Relaxed structures from a DFT study of Pt on Al's site in InAlP2 (P-4m2)

They can include metastable forms and reference structures, such as a clean host or a free molecule. Learned potentials proposed many of the starting structures, and made any amorphous part.

A periodic cell (Al23In24P48Pt, atomic moments summing to 0.6 μB), relaxed in r2SCAN:
96
Lattice="0 8.0328 11.3876 8.0328 -12.0491 0 8.0328 12.0491 0" pbc="T T T"
In 8.024 -8.066 0.06
In 4.024 0.03 0.052
In 4.033 3.987 0.05
In 8.03 12.083 0.056
P 8.019 -6.016 1.547
P 4.025 -2.018 1.546
P 8.031 -2.009 1.53
P 12.049 -2.011 1.53
P 8.08 2.015 1.524
P 11.998 2.012 1.526
P 4.029 6.032 1.543
P 8.034 6.028 1.541
P 12.044 6.03 1.545
P 8.018 10.03 1.54
P 7.937 -10.044 1.693
P 4.106 2.011 1.68
Pt 2.005 2.018 2.688
Al 6.012 -6.021 2.849
Al 10.041 -5.999 2.814
Al 6.033 -2.01 2.844
Al 10.038 -2.006 2.827
Al 6.032 6.031 2.848
Al 10.036 6.026 2.842
Al 6.012 10.039 2.842
Al 10.036 10.023 2.815
Al 6.13 2.012 2.859
Al 10.037 2.009 2.85
Al 13.942 2.007 2.866
P 2.005 0.046 4
P 2.01 3.981 4.005
P 6.029 -4.014 4.146
P 10.043 -4.008 4.137
P 6.058 -0.003 4.138
P 10.044 -0.008 4.137
P 14.028 -0.008 4.142
P 6.051 4.025 4.145
P 10.04 4.021 4.147
P 14.028 4.021 4.144
P 6.021 8.036 4.145
P 10.038 8.034 4.143
In 8.06 -8.037 5.615
In 3.992 0.022 5.604
In 3.99 4.011 5.62
In 8.058 12.067 5.613
In 8.039 -4.012 5.696
In 8.048 -0.013 5.707
In 12.039 -0.015 5.71
In 8.04 4.02 5.715
In 12.039 4.017 5.716
In 4.012 8.04 5.695
In 8.03 8.038 5.693
In 12.049 8.037 5.69
P 8.048 -6.036 7.221
P 4.012 2.008 7.196
P 3.996 6.017 7.221
P 12.05 6.034 7.25
P 8.035 10.064 7.213
P 12.043 10.07 7.206
P 8.037 14.065 7.196
P 8.041 -2.014 7.258
P 8.039 1.998 7.254
P 12.04 1.996 7.256
P 8.028 6.033 7.251
P 4.005 10.036 7.262
Al 6.017 -1.995 8.528
Al 6.015 2.001 8.525
Al 2.005 6.035 8.547
Al 6.002 6.025 8.529
Al 10.038 6.031 8.539
Al 14.072 6.026 8.53
Al 6.029 10.046 8.531
Al 10.039 10.055 8.512
Al 6.033 14.049 8.52
Al 10.039 14.065 8.501
Al 10.038 -2.016 8.575
Al 10.038 1.987 8.57
P 6.027 -0.004 9.846
P 2.009 4.016 9.819
P 6.016 4.014 9.816
P 10.041 4.016 9.831
P 14.065 4.012 9.815
P 6.01 8.04 9.836
P 10.041 8.046 9.815
P 14.071 8.048 9.835
P 6.023 12.045 9.835
P 10.041 12.064 9.806
P 10.041 -0.021 9.89
P 2.009 8.038 9.883
In 4.014 4.015 11.372
In 8.023 4.015 11.368
In 12.058 4.013 11.368
In 8.035 8.036 11.368
In 12.043 8.034 11.371
In 8.043 12.059 11.371
In 12.034 12.059 11.376
In 8.033 16.063 11.369

A periodic cell (Al23In24P48Pt, charge +2, atomic moments summing to 0.6 μB), relaxed in r2SCAN:
96
Lattice="0 8.0328 11.3876 8.0328 -12.0491 0 8.0328 12.0491 0" pbc="T T T"
In 8.048 -8.027 0.003
In 4.01 -0.007 0.004
In 12.037 4.026 0
P 8.025 -6.032 1.544
P 4.029 -2.006 1.545
P 8.033 -2.014 1.536
P 12.053 -2.015 1.536
P 8.043 2.013 1.536
P 12.039 2.009 1.538
P 4.037 6.021 1.539
P 8.035 6.03 1.545
P 8.018 10.047 1.537
P 8.036 -10.046 1.644
P 4.008 2.016 1.642
P 12.052 6.032 1.55
Al 6.017 -6.016 2.847
Al 10.049 -6.004 2.785
Al 6.037 -2.016 2.844
Al 10.041 -2.02 2.822
Pt 2.001 2.013 2.811
Al 10.039 2.01 2.845
Al 6.038 6.035 2.846
Al 10.04 6.04 2.834
Al 6.013 10.034 2.843
Al 10.038 10.026 2.786
Al 6.08 2.013 2.877
Al 13.997 2.006 2.881
P 6.03 -4.015 4.142
P 10.046 -4.035 4.133
P 6.041 -0.005 4.133
P 10.045 -0.013 4.126
P 14.047 -0.01 4.139
P 2.002 0.052 4.066
P 2.019 3.97 4.068
P 6.042 4.027 4.144
P 10.046 4.03 4.138
P 14.051 4.023 4.139
P 6.027 8.035 4.141
P 10.041 8.058 4.141
In 8.038 -4.014 5.681
In 4.032 0.02 5.656
In 8.053 0 5.694
In 12.033 -0.002 5.696
In 4.038 4.006 5.674
In 8.052 4.018 5.707
In 12.04 4.012 5.703
In 16.058 4.001 5.665
In 4.019 8.04 5.68
In 8.032 8.034 5.684
In 12.053 8.031 5.682
In 8.016 12.063 5.671
P 8.047 -6.029 7.222
P 8.036 -2.01 7.234
P 4.016 2.003 7.231
P 8.036 2 7.246
P 12.05 2 7.247
P 4.008 6.029 7.225
P 8.032 6.034 7.244
P 12.053 6.028 7.24
P 4.017 10.039 7.24
P 8.041 10.045 7.227
P 12.043 10.055 7.213
P 8.04 14.059 7.232
Al 6.028 -1.996 8.522
Al 10.041 -2.012 8.527
Al 6.035 2.007 8.542
Al 10.043 2.007 8.54
Al 2.009 6.018 8.531
Al 6.017 6.022 8.534
Al 10.042 6.031 8.533
Al 14.065 6.015 8.527
Al 6.024 10.045 8.527
Al 10.042 10.051 8.527
Al 6.022 14.053 8.535
Al 10.042 14.061 8.535
P 6.025 -0.011 9.849
P 10.045 -0.017 9.844
P 2.013 4.022 9.827
P 6.022 4.018 9.828
P 10.043 4.016 9.828
P 14.066 4.013 9.826
P 2.012 8.041 9.841
P 6.02 8.045 9.841
P 10.045 8.04 9.821
P 14.063 8.046 9.828
P 6.031 12.038 9.84
P 10.046 12.053 9.821
In 4.018 4.009 11.372
In 8.034 4.021 11.365
In 12.054 4.023 11.362
In 0.011 8.028 11.381
In 8.043 8.033 11.377
In 12.042 8.032 11.378
In 4.016 12.059 11.384
In 8.046 12.056 11.38
In 8.037 16.057 11.368

A periodic cell (Al11In12P24Pt, charge +3), relaxed in HSE06:
48
Lattice="-4.0164 -8.0328 -5.6938 4.0164 -8.0328 5.6938 -8.0328 4.0164 5.6938" pbc="T T T"
Al -6.062 -6.005 -2.772
P -2.044 -7.972 -1.667
P -2.015 -4.046 -1.67
P -6.038 -8.045 -1.575
P -2.019 -12.037 -1.539
P -6.02 -3.97 -1.546
In -8.03 -8.039 0.011
In -4.076 -8.01 0.007
In -8.048 -4.04 -0.001
In -4.052 -4.038 0.019
P -4.006 -10.025 1.519
P -0.032 -10.023 1.531
P -8.015 -6.017 1.548
P -4.007 -6.026 1.538
P -0.012 -6.017 1.549
P -4.035 -2.006 1.511
P -0.048 -2 1.522
P 0.052 -14.03 1.624
P -8.095 -1.989 1.639
Al -10.053 -6.073 2.747
Al -6.011 -10.02 2.826
Al -2.032 -10.004 2.844
Al -6.012 -6.025 2.845
Pt -10.045 -1.996 2.834
Al -2.042 -2.026 2.845
Al -2.02 -6.024 2.859
Al -5.975 -2.011 2.913
P -5.999 -12.022 4.135
P -6.014 -8.031 4.141
P -6.03 -4.028 4.143
P -2.017 -4.017 4.132
P -6.016 0.021 4.126
P -2.011 -8.032 4.162
P 2.008 -8.018 4.156
In -8.013 -7.974 5.65
In -4.032 -7.964 5.679
In -0.004 -8.012 5.695
In -8.015 -3.975 5.674
In -4.001 -3.993 5.688
In -0.021 -3.999 5.683
In -7.998 -0.019 5.677
P -3.973 -6.003 7.247
P 0.041 -6.002 7.219
P -4.011 -2.002 7.246
Al -6.012 -5.948 8.439
Al -1.959 -6.002 8.538
Al -6.017 -1.996 8.512
In -3.981 -4.04 11.344

A periodic cell (Al11In12P24Pt, charge +2, net moment 1 μB), relaxed in HSE06:
48
Lattice="-4.0164 -8.0328 -5.6938 4.0164 -8.0328 5.6938 -8.0328 4.0164 5.6938" pbc="T T T"
Al -6.122 -6.022 -2.771
P -2.016 -4.093 -1.656
P -6.044 -8.059 -1.555
P -2.038 -7.962 -1.649
P -2.012 -12.043 -1.529
P -6.046 -3.99 -1.529
In -8.024 -8.05 0.032
In -4.052 -8.021 -0.011
In -4.037 -4.061 -0.007
In -12.033 -4.029 0
In -8.047 -4.023 0.045
P -4.016 -10.031 1.531
P -0.038 -10.031 1.533
P -4.01 -6.042 1.545
P -3.988 -2.032 1.508
P -0.026 -2.027 1.524
P -8.008 -6.03 1.567
P -0.004 -6.035 1.55
P -0.042 -14.051 1.674
P -8 -1.998 1.69
Al -10.044 -6.058 2.772
Pt -10.046 -2.013 2.754
Al -6.013 -10.031 2.859
Al -2.037 -10.025 2.854
Al -6.004 -6.042 2.868
Al -2.015 -6.039 2.859
Al -5.918 -2.022 2.909
Al -2.015 -2.036 2.851
P -2.013 -4.032 4.142
P -6.01 -12.03 4.174
P -6.014 -8.044 4.18
P -2.021 -8.044 4.168
P 2.007 -8.045 4.165
P -6.01 -4.037 4.158
P -6.003 0.001 4.154
In -8.022 -8.02 5.695
In -4.022 -8.007 5.722
In -0.01 -8.029 5.704
In -8.027 -3.99 5.658
In -3.997 -4.009 5.708
In -0.017 -4.012 5.697
In -8.018 -0.04 5.664
P -0.019 -6.016 7.235
P -3.994 -6.016 7.263
P -4.009 -2.016 7.27
Al -6.03 -5.994 8.464
Al -6.022 -2.014 8.533
Al -1.995 -6.014 8.573

A periodic cell (Al11In12P24Pt, charge +1), relaxed in HSE06:
48
Lattice="-4.0164 -8.0328 -5.6938 4.0164 -8.0328 5.6938 -8.0328 4.0164 5.6938" pbc="T T T"
In -4.023 -8.008 -5.66
Al -6.19 -6.016 -2.791
P -2.017 -7.916 -1.673
P -2.017 -4.137 -1.68
P -6.051 -8.05 -1.557
P -2.009 -12.029 -1.535
P -6.071 -3.989 -1.527
In -4.02 -8.004 -0.058
In -4.018 -4.066 -0.052
In -0.003 -12.063 0.029
In -8.019 -8.043 0.037
In -8.043 -3.981 0.078
P -4.019 -10.009 1.517
P -0.045 -10.019 1.517
P -4.012 -6.038 1.533
P 0.001 -6.031 1.535
P -3.931 -2.039 1.486
P 0.003 -2.035 1.505
P -7.993 -6.023 1.57
P -0.137 -14.045 1.71
P -7.911 -1.993 1.74
Pt -10.051 -2.011 2.612
Al -2.04 -10.026 2.847
Al -10.03 -6.026 2.779
Al -2.012 -6.035 2.844
Al -1.978 -2.026 2.838
Al -6.008 -10.027 2.868
Al -5.992 -6.041 2.879
Al -5.85 -2.016 2.885
P -2.005 -4.026 4.135
P -6.021 -12.016 4.2
P -6.011 -8.046 4.201
P -2.031 -8.039 4.16
P 2.006 -8.046 4.157
P -5.982 -4.027 4.16
P -5.989 0 4.159
In -8.037 -3.983 5.624
In -8.041 -0.043 5.627
In -0.015 -8.028 5.694
In -3.985 -4.014 5.716
In -0.014 -4.004 5.696
In -4.01 -8.039 5.756
P -0.084 -6.014 7.229
P -4.019 -6.016 7.27
P -4.005 -2.013 7.275
Al -6.052 -6.021 8.478
Al -6.027 -2.008 8.533
Al -2.031 -6.005 8.593

A periodic cell (Al11In12P24Pt, charge -1), relaxed in HSE06:
48
Lattice="-4.0164 -8.0328 -5.6938 4.0164 -8.0328 5.6938 -8.0328 4.0164 5.6938" pbc="T T T"
In -4.027 -7.958 -5.579
Al -6.142 -6.009 -2.822
Pt -2.014 -6.022 -2.85
P -2.014 -8.112 -1.758
P -2.033 -3.937 -1.748
P -6.04 -8.049 -1.567
P -1.991 -12.105 -1.518
P -6.085 -3.997 -1.526
In -3.953 -8.042 -0.117
In -3.974 -4.022 -0.111
In -4.022 -12.04 0.003
In -8.01 -8.045 0.017
In 0.001 -12.093 0.101
In -8.026 -3.954 0.131
P -4.034 -10.009 1.53
P -0.033 -9.99 1.524
P -3.996 -6.039 1.472
P -0.013 -6.032 1.462
P 0.021 -2.053 1.502
P -3.945 -2.029 1.495
P -7.991 -6.051 1.567
P -0.085 -14.035 1.739
P -7.96 -2.005 1.751
Al -2.033 -10.03 2.846
Al 1.974 -9.922 2.833
Al -10.028 -6.143 2.821
Al -2.005 -6.039 2.799
Al 1.984 -6.025 2.819
Al -1.966 -2.019 2.816
Al -6.015 -10.035 2.895
Al -5.972 -6.056 2.855
Al -5.9 -2.017 2.85
P -5.985 -4.034 4.142
P -1.996 -4.029 4.116
P -6.027 -12.02 4.24
P -6.006 -8.043 4.222
P -2.053 -8.024 4.154
P 2.018 -7.968 4.181
P -5.996 -0.005 4.156
In -8.096 -4.027 5.566
In -8.109 -0.002 5.567
In -0.023 -8.02 5.686
In -3.984 -4.023 5.697
In -4.006 -8.082 5.821
P -0.087 -6.012 7.245
P -4.027 -5.995 7.271
P -4.004 -2.019 7.261
Al -2.044 -5.993 8.605

A periodic cell (Al11In12P24Pt, charge -2, net moment 1 μB), relaxed in HSE06:
48
Lattice="-4.0164 -8.0328 -5.6938 4.0164 -8.0328 5.6938 -8.0328 4.0164 5.6938" pbc="T T T"
In -4.036 -7.957 -5.616
Al -6.069 -6.016 -2.883
Al -1.994 -10.082 -2.824
P -1.997 -8.064 -1.666
P -2.013 -3.981 -1.666
P -2.002 -12.087 -1.551
P -6.017 -8.027 -1.559
P -6.039 -4.022 -1.557
In -0.057 -8.061 -0.08
In -3.939 -8.048 -0.08
In -3.957 -3.999 -0.084
In -0.068 -3.983 -0.085
In -4.01 -12.043 0
In -8.011 -8.026 0.002
In -0.015 -12.102 0.066
In -7.995 -3.954 0.077
P -0.001 -10.029 1.539
P -3.997 -6.027 1.492
P -0.006 -6.019 1.471
P -3.956 -2.013 1.532
P 0.036 -2.012 1.531
P -4.03 -10.029 1.551
P -8.007 -6.032 1.56
P -0.035 -14.042 1.65
P -7.987 -2.011 1.66
Al -2.006 -10.047 2.841
Al -5.986 -6.044 2.846
Al -1.995 -6.03 2.8
Al 1.983 -6.025 2.815
Pt -10.035 -2.007 2.832
Al -5.961 -2.008 2.816
Al -1.96 -1.998 2.831
Al -6.019 -10.044 2.888
Al 1.987 -9.994 2.876
P -2.025 -8.022 4.129
P -6.003 -4.023 4.136
P -1.998 -4.022 4.125
P -6.023 -12.036 4.212
P -6.012 -8.038 4.193
P 2.01 -7.987 4.15
P -6.009 -0.004 4.151
In -0.01 -8.03 5.684
In -4.003 -4.028 5.692
In -3.992 -8.096 5.775
P -0.07 -6.018 7.24
P -4.005 -2.011 7.246
P -4.033 -6.016 7.254
Al -2.044 -6.004 8.582

A periodic cell (Al11In12P24Pt, charge -3), relaxed in HSE06:
48
Lattice="-4.0164 -8.0328 -5.6938 4.0164 -8.0328 5.6938 -8.0328 4.0164 5.6938" pbc="T T T"
Al -5.994 -6.016 -2.932
Al -2.003 -9.987 -2.791
P -2.028 -12.046 -1.586
P -1.991 -7.981 -1.607
P -5.995 -4.037 -1.583
P -1.999 -4.035 -1.607
P -6.005 -8 -1.546
In -3.937 -3.969 -0.057
In -0.045 -15.974 0.035
In -0.042 -12.111 0.028
In -4.011 -12.04 -0.003
In -0.077 -8.067 -0.03
In -8.028 -7.999 -0.012
In -3.923 -8.04 -0.047
In -7.976 -3.937 0.019
In -0.077 -3.938 -0.041
P 0.015 -10.064 1.545
P -8.03 -5.997 1.547
P -4.013 -6.006 1.514
P -0.009 -5.997 1.486
P 0.027 -14.041 1.579
P -4.035 -10.038 1.565
P -8.051 -2.011 1.587
P -3.988 -1.983 1.565
P 0.035 -1.955 1.553
Al -1.99 -10.057 2.833
Al -6.014 -6.019 2.842
Al -1.997 -6.013 2.801
Al 1.972 -6.01 2.816
Pt -10.039 -1.99 2.817
Al -6.044 -1.991 2.783
Al -1.97 -1.966 2.838
Al 1.99 -10.065 2.904
Al -6.031 -10.048 2.879
P -2.006 -8.015 4.101
P 1.99 -8.005 4.107
P -6.043 -3.998 4.136
P -2.012 -4.002 4.131
P -6.039 0.005 4.147
P -6.034 -12.047 4.183
P -6.031 -8.028 4.159
In -3.995 -8.111 5.724
In -0.004 -8.029 5.677
In -4.035 -4.03 5.685
P -4.045 -6.037 7.236
P -0.047 -6.018 7.238
P -4.018 -1.999 7.229
Al -2.046 -6.01 8.554

A periodic cell (Al11In12P24Pt, net moment 1 μB), relaxed in HSE06:
48
Lattice="-4.0164 -8.0328 -5.6938 4.0164 -8.0328 5.6938 -8.0328 4.0164 5.6938" pbc="T T T"
In -4.028 -7.988 -5.628
Al -6.169 -6.015 -2.796
P -2.014 -7.993 -1.694
P -2.027 -4.055 -1.702
P -6.051 -8.055 -1.56
P -2.003 -12.054 -1.534
P -6.084 -3.989 -1.528
In -3.998 -8.018 -0.079
In -4.004 -4.047 -0.078
In -8.015 -8.046 0.031
In -0.002 -12.072 0.057
In -8.034 -3.982 0.105
P -4.024 -10.017 1.517
P -0.042 -10.002 1.519
P -3.999 -6.035 1.508
P -0.01 -6.033 1.509
P -3.94 -2.034 1.489
P 0.012 -2.045 1.505
P -7.991 -6.046 1.576
P -0.133 -14.04 1.705
P -7.916 -1.999 1.721
Pt -10.05 -2.012 2.663
Al -2.038 -10.026 2.845
Al 1.977 -10.005 2.808
Al -10.03 -6.057 2.806
Al -2.009 -6.038 2.835
Al 1.993 -6.026 2.835
Al -1.975 -2.024 2.826
Al -6.012 -10.032 2.873
Al -5.979 -6.052 2.868
Al -5.871 -2.017 2.872
P -5.969 -4.033 4.147
P -2.007 -4.025 4.128
P -6.019 -12.014 4.218
P -6.009 -8.05 4.207
P -2.036 -8.036 4.165
P 2.008 -8.022 4.16
P -5.986 -0.001 4.157
In -8.048 -4 5.6
In -8.066 -0.028 5.602
In -0.014 -8.021 5.695
In -3.984 -4.017 5.714
In -0.013 -4.011 5.692
In -4.009 -8.049 5.785
P -0.081 -6.01 7.242
P -4.018 -6.001 7.276
P -4.01 -2.015 7.271
Al -2.033 -5.996 8.601

A periodic cell (Al11In12P24Pt, charge +1, net moment 2 μB), relaxed in HSE06:
48
Lattice="-4.0164 -8.0328 -5.6938 4.0164 -8.0328 5.6938 -8.0328 4.0164 5.6938" pbc="T T T"
In -4.002 -8.016 -5.661
Al -6.095 -6.015 -2.788
Pt -2.013 -6.022 -2.848
P -2.026 -8.052 -1.687
P -2.027 -3.991 -1.681
P -6.038 -8.053 -1.561
P -2.004 -12.07 -1.526
P -6.051 -3.991 -1.529
In 0.014 -12.045 0.026
In -8.022 -8.048 0.017
In -4.018 -8.027 -0.043
In -4.017 -4.036 -0.033
In -8.043 -4.008 0.06
P -4.018 -10.022 1.529
P -0.03 -10.013 1.529
P -4.005 -6.036 1.516
P -0.01 -6.031 1.519
P -3.998 -2.023 1.511
P -0.016 -2.032 1.517
P -8.006 -6.04 1.557
P -0.019 -14.04 1.672
P -8.023 -2.006 1.676
Al -2.03 -10.025 2.849
Al -10.04 -6.103 2.785
Al -2.013 -6.035 2.839
Al -2.008 -2.026 2.836
Al -6.014 -10.032 2.862
Al -5.997 -6.043 2.854
Al -5.95 -2.017 2.888
P -6.006 -4.033 4.147
P -2.005 -4.026 4.131
P -6.009 0.003 4.149
P -6.015 -12.031 4.182
P -6.01 -8.04 4.181
P -2.03 -8.036 4.163
P 2.014 -8.004 4.172
In -8.047 -4.001 5.632
In -8.05 -0.021 5.636
In -4.021 -8.026 5.749
In -0.013 -8.023 5.696
In -3.994 -4.012 5.697
In -0.012 -4.009 5.695
P -0.015 -6.014 7.238
P -4 -6.004 7.26
P -4.007 -2.015 7.256
Al -6.034 -5.941 8.486
Al -6.028 -2.008 8.521
Al -2 -6.008 8.57

A periodic cell (Al11In12P24Pt, charge -1, net moment 2 μB), relaxed in HSE06:
48
Lattice="-4.0164 -8.0328 -5.6938 4.0164 -8.0328 5.6938 -8.0328 4.0164 5.6938" pbc="T T T"
Al -6.114 -6.024 -2.852
P -2.015 -12.038 -1.555
P -2.007 -7.952 -1.626
P -2.009 -4.095 -1.63
P -6.03 -8.031 -1.542
P -6.039 -4.021 -1.549
In -3.979 -4.028 -0.051
In -0.028 -16.023 0.038
In -0.025 -12.084 0.035
In -4.017 -12.041 0.004
In -8.022 -8.027 0.027
In -3.974 -8.025 -0.044
In -0.038 -8.034 -0.046
In -0.042 -4.011 -0.047
In -8.009 -3.969 0.057
P -4.024 -10.026 1.547
P -0.015 -10.037 1.533
P -4.016 -6.026 1.532
P -0.002 -6.021 1.519
P -3.95 -2.023 1.529
P 0.021 -2.008 1.532
P -0.113 -14.053 1.61
P -8.012 -6.017 1.569
P -7.929 -2.004 1.635
Pt -10.052 -2.009 2.645
Al -2.013 -10.046 2.847
Al -2.005 -6.026 2.829
Al 1.991 -6.024 2.84
Al -1.969 -2.003 2.846
Al 1.982 -10.068 2.856
Al -6.018 -10.04 2.879
Al -10.033 -5.992 2.853
Al -6.003 -6.037 2.872
Al -5.93 -2.009 2.85
P -2.017 -8.029 4.136
P 1.998 -8.037 4.138
P -2.008 -4.019 4.142
P -6.025 -12.034 4.198
P -6.019 -8.043 4.193
P -6.006 -4.019 4.158
P -6.009 -0.002 4.165
In -3.994 -8.072 5.747
In -0.008 -8.037 5.692
In -4.007 -4.026 5.713
P -0.079 -6.021 7.236
P -4.035 -6.029 7.262
P -4.012 -2.012 7.262
Al -2.045 -6.012 8.582

A periodic cell (Al11In12P24Pt, net moment 3 μB), relaxed in HSE06:
48
Lattice="-4.0164 -8.0328 -5.6938 4.0164 -8.0328 5.6938 -8.0328 4.0164 5.6938" pbc="T T T"
Al -6.02 -6.024 -2.842
Pt -2.012 -6.024 -2.846
P -2.013 -8.016 -1.574
P -6.014 -4.016 -1.55
P -2.013 -4.028 -1.576
P -2.014 -12.047 -1.55
P -6.024 -8.034 -1.547
In -4.019 -12.045 0.003
In -8.032 -8.031 0.004
In -4.009 -8.032 -0.004
In -0.014 -8.034 -0.007
In -8.025 -4.007 0.006
In -4.007 -4.017 0
In -0.013 -4.01 -0.008
P -0.004 -10.048 1.545
P -8.032 -6.019 1.547
P -4.018 -6.026 1.544
P -0.001 -6.022 1.54
P -4.019 -2.008 1.55
P -0.006 -1.999 1.544
P 0.019 -14.048 1.566
P -4.017 -10.038 1.551
P -8.054 -2.01 1.572
Al -2.008 -10.041 2.849
Al -10.043 -6.023 2.836
Al -6.025 -6.025 2.849
Al -2.009 -6.026 2.841
Al -6.023 -10.043 2.855
Al -6.028 -2.008 2.856
Al -2.009 -2.007 2.85
P -6.021 -8.033 4.149
P -2.009 -8.032 4.143
P 2.005 -8.031 4.147
P -6.033 -4.017 4.148
P -2.009 -4.018 4.143
P -6.03 0.002 4.149
P -6.02 -12.051 4.153
In -8.029 -12.037 5.696
In -8.033 -8.036 5.69
In -4.016 -8.042 5.703
In -0.002 -8.034 5.696
In -4.017 -4.017 5.694
P -4.012 -6.027 7.24
P 0.003 -6.023 7.239
P -4.015 -2.009 7.243
Al -6.023 -6.022 8.529
Al -2.005 -6.024 8.545
Al -6.028 -2.008 8.533

A periodic cell (Al11In12P24Pt, charge +3), relaxed in DD-RSH-CAM:
48
Lattice="-4.0164 -8.0328 -5.6938 4.0164 -8.0328 5.6938 -8.0328 4.0164 5.6938" pbc="T T T"
Al -6.063 -6.004 -2.771
P -2.046 -7.975 -1.678
P -2.015 -4.043 -1.682
P -6.038 -8.045 -1.582
P -6.02 -3.969 -1.551
P -2.019 -12.037 -1.545
In -8.029 -8.038 0.011
In -4.072 -8.01 0.004
In -8.048 -4.035 0.002
In -4.047 -4.038 0.015
P -4.006 -10.025 1.525
P -0.033 -10.024 1.538
P -4.008 -6.026 1.544
P -4.035 -2.007 1.516
P -0.049 -1.999 1.527
P 0.048 -14.029 1.634
P -8.015 -6.016 1.553
P -0.011 -6.018 1.556
P -8.093 -1.988 1.651
Al -10.053 -6.074 2.746
Al -6.01 -10.02 2.827
Al -2.033 -10.004 2.845
Al -6.011 -6.025 2.846
Pt -10.045 -1.996 2.832
Al -2.042 -2.026 2.845
Al -2.021 -6.025 2.859
Al -5.974 -2.012 2.915
P -5.998 -12.022 4.129
P -6.014 -8.03 4.135
P -6.031 -4.029 4.138
P -2.018 -4.018 4.125
P -6.016 0.021 4.12
P -2.012 -8.032 4.157
P 2.01 -8.018 4.151
In -8.012 -7.978 5.652
In -4.033 -7.969 5.682
In -0.004 -8.013 5.694
In -8.02 -3.976 5.672
In -4.002 -3.993 5.688
In -0.021 -3.998 5.682
In -8.002 -0.019 5.675
P 0.041 -6.002 7.224
P -3.971 -6.003 7.253
P -4.01 -2.002 7.253
Al -6.011 -5.946 8.438
Al -1.957 -6.002 8.539
Al -6.017 -1.996 8.512
In -3.979 -4.035 11.347

A periodic cell (Al11In12P24Pt, charge +2, net moment 1 μB), relaxed in DD-RSH-CAM:
48
Lattice="-4.0164 -8.0328 -5.6938 4.0164 -8.0328 5.6938 -8.0328 4.0164 5.6938" pbc="T T T"
Al -6.126 -6.022 -2.769
P -2.039 -7.961 -1.659
P -2.017 -4.093 -1.667
P -6.045 -8.059 -1.562
P -2.011 -12.042 -1.535
P -6.047 -3.99 -1.534
In -8.024 -8.05 0.033
In -4.05 -8.02 -0.013
In -4.034 -4.062 -0.01
In -12.032 -4.025 0.003
In -8.047 -4.018 0.048
P -4.016 -10.031 1.536
P -0.039 -10.032 1.538
P -3.985 -2.033 1.512
P -0.026 -2.027 1.528
P -8.007 -6.029 1.572
P -4.01 -6.042 1.55
P -0.003 -6.036 1.557
P -0.048 -14.05 1.685
P -7.995 -1.998 1.702
Al -10.044 -6.057 2.771
Pt -10.046 -2.013 2.75
Al -6.012 -10.031 2.86
Al -2.037 -10.025 2.855
Al -6.004 -6.042 2.869
Al -2.015 -6.039 2.859
Al -5.914 -2.022 2.91
Al -2.013 -2.037 2.851
P -2.013 -4.032 4.136
P -6.003 0.001 4.148
P -6.009 -12.029 4.169
P -6.014 -8.044 4.174
P -2.022 -8.044 4.163
P 2.008 -8.045 4.16
P -6.01 -4.038 4.153
In -8.022 -8.024 5.696
In -4.022 -8.011 5.725
In -0.01 -8.029 5.702
In -8.03 -3.99 5.656
In -3.996 -4.009 5.709
In -0.017 -4.012 5.696
In -8.021 -0.041 5.661
P -0.021 -6.016 7.24
P -3.994 -6.017 7.269
P -4.009 -2.016 7.277
Al -6.03 -5.995 8.463
Al -6.021 -2.014 8.533
Al -1.995 -6.013 8.575

A periodic cell (Al11In12P24Pt, charge +1), relaxed in DD-RSH-CAM with forces of up to 0.12 eV/Å left:
48
Lattice="-4.0164 -8.0328 -5.6938 4.0164 -8.0328 5.6938 -8.0328 4.0164 5.6938" pbc="T T T"
In -4.022 -8.003 -5.658
Al -6.197 -6.016 -2.789
P -2.018 -7.913 -1.683
P -2.018 -4.139 -1.69
P -6.052 -8.05 -1.563
P -2.008 -12.028 -1.542
P -6.073 -3.989 -1.533
In -4.019 -8.002 -0.06
In -4.018 -4.068 -0.054
In -0.003 -12.068 0.031
In -8.019 -8.043 0.038
In -8.043 -3.976 0.081
P -4.019 -10.008 1.522
P -0.046 -10.019 1.522
P -4.013 -6.039 1.539
P 0.001 -6.032 1.541
P -3.925 -2.04 1.489
P 0.004 -2.035 1.508
P -7.992 -6.022 1.575
P -0.146 -14.044 1.722
P -7.902 -1.992 1.754
Pt -10.05 -2.011 2.603
Al -2.04 -10.026 2.847
Al -10.029 -6.024 2.777
Al -2.012 -6.035 2.844
Al -1.976 -2.027 2.839
Al -6.007 -10.027 2.869
Al -5.992 -6.041 2.88
Al -5.841 -2.017 2.887
P -2.004 -4.027 4.129
P -6.02 -12.015 4.196
P -6.011 -8.046 4.197
P -2.032 -8.039 4.154
P 2.007 -8.047 4.151
P -5.981 -4.027 4.154
P -5.988 0 4.154
In -8.039 -3.983 5.622
In -8.042 -0.045 5.624
In -0.015 -8.028 5.693
In -3.984 -4.014 5.717
In -0.014 -4.004 5.695
In -4.009 -8.044 5.759
P -0.09 -6.014 7.234
P -4.019 -6.018 7.276
P -4.005 -2.014 7.282
Al -6.053 -6.023 8.477
Al -6.027 -2.008 8.534
Al -2.034 -6.004 8.595
